DFT results

Calculations on a surface Zn atom (bonded to 3 O, and to O of the adsorbate; level with the adsorbate-free surface's top heavy atom; Zn-O 1.93 to 2.07 Å, Zn-adsorbate O 1.94 Å) beside reacted HCOOH (split into CHO2 (on Zn) and H (on O)) on bare wurtzite ZnO(10-10) (coverage 0.75 per nm²) with r²SCAN ΔSCF on r²SCAN+rVV10 geometries (remark: its calibration, in a metal, may not carry over; other products may be lower) yield a Zn 2p3/2 binding energy (referenced to the vacuum level of the adsorbate-free surface, calibrated to one measured line) of 1026.75 eV.